DFT results

Within PBEsol, the band of the rock of CH3 bonded to Al (mixed with the Al-C stretch of CH3 bonded to Al; 2 modes per cell) at the reacting site before the step Cl* + AlMe2* → AlMe2Cl (earlier: AlMe2Cl monomer dissociates at its bond to Cl) on clean Ir(111) (1.0 nm² supercell) (remark: not checked against measurements) is found to have an IIR per cell (E ⊥ surface) of 1.6 km/mol.
Within r2SCAN+rVV10, the band of the symmetric Si-Cl stretch of Cl bonded to Si (mixed with the Si-Si stretch of SiH bonded to two Cl and Si; one mode per cell) at the reacting site after the step SiHCl3(g) → SiHCl2* + Cl* (at the two atoms of one dimer (bare Si and bare Si)) on otherwise Cl-covered Si(001)-2×1 (2.4 nm² cell) (remark: not checked against measurements; the product may have lower forms) is found to have an IIR per cell (E ⊥ surface) of 32 km/mol.